Calculated properties

formula & symmetry & method & result \\
\hline
Ta-Mo compound Ta$_{11}$Mo & Immm, no. 71 & DFT (PBEsol) & lowest optical phonon at the zone centre (negative if imaginary) 87.34 cm⁻¹ \\
Ag5Al2 & P-1 & hybrid DFT (HSE06) & density of states within about 0.2 eV of the Fermi level 0.213 states/eV per atom \\
CaAuAs & I41md & mBEEF & volume 23.0 Å³/atom \\
cesium rubidium gadolinium telluride (CsRb$_{3}$Gd$_{4}$Te$_{8}$) & R-3m, no. 166 & HSE12 & elastic Debye temperature 172.7 K \\
Ni4Ru5Cu & P4/mmm & MACE-MPA-0 (machine-learned potential) & bulk modulus 246 GPa \\
WTe2 & Cmce & DFT (LDA) & reflectance at 589 nm 50.29 %; refractive index at 589 nm 3.982; extinction coefficient at 589 nm 2.687; refractive index at 193 nm 1.827; extinction coefficient at 193 nm 2.165 \\
zirconium nickel silicide (Zr$_{2}$NiSi) & P-1, no. 2 & DFT (r2SCAN) & volume 17.4 Å³/atom \\
Ge$_{2}$S$_{3}$Se & Cm, no. 8 & r2SCAN+D3(BJ) & lattice constant a 10.77 Å; lattice constant b 5.921 Å; lattice constant c 6.032 Å; density 3.306 g/cm³; mean distance to the nearest neighbour 2.252 Å; β of the conventional cell 123.2 ° \\